With RPBE, we obtain for a Mg-for-Ru substitution (Mg$_{Ru}$) in tetragonal Ru$_{2}$Al$_{3}$ in I4/mmm (remark: not checked against measurements) a relative formation energy of Mg (most stable site = 0) under extreme Ru-rich conditions, at which a native defect forms at no energy cost of 2.60 eV, a relative formation energy of Mg (most stable site = 0) under extreme Al-rich conditions, at which a native defect forms at no energy cost of 0.00 eV and a defect formation energy relative to the lowest-energy Mg site, with chemical potentials halfway between their extremes of 0.87 eV.
With PBEsol, we obtain for a Mg-for-Cu substitution (Mg$_{Cu}$) in monoclinic CuAl in C2/m (the 2a Cu site, cell with β = 125°) (remark: not checked against measurements) a relative formation energy of Mg (most stable site = 0) under extreme Cu-rich conditions, at which a native defect forms at no energy cost of 1.31 eV, a relative formation energy of Mg (most stable site = 0) under extreme Al-rich conditions, at which a native defect forms at no energy cost of 0.38 eV and a defect formation energy relative to the lowest-energy Mg site, with chemical potentials halfway between their extremes of 0.84 eV.
With RPBE, we obtain for a Mg-for-Si substitution (Mg$_{Si}$) in cubic CoSi$_{2}$ (cobalt disilicide) in Fm$\bar{3}$m (remark: not checked against measurements) a relative formation energy of Mg (most stable site = 0) under extreme Co-rich conditions, at which a native defect forms at no energy cost of 0.00 eV, a relative formation energy of Mg (most stable site = 0) under extreme Si-rich conditions, at which a native defect forms at no energy cost of 0.09 eV and a defect formation energy relative to the lowest-energy Mg site, with chemical potentials halfway between their extremes of 0.00 eV.
Calculations on a Mg-for-Al substitution (Mg$_{Al}$) in tetragonal CuAl$_{2}$ (copper dialuminide) in I4/mcm with r²SCAN (remark: not checked against measurements) yield a relative formation energy of Mg (most stable site = 0) under extreme Cu-rich conditions, at which a native defect forms at no energy cost of 0.00 eV, a relative formation energy of Mg (most stable site = 0) under extreme Al-rich conditions, at which a native defect forms at no energy cost of 0.00 eV and a defect formation energy relative to the lowest-energy Mg site, with chemical potentials halfway between their extremes of 0.00 eV.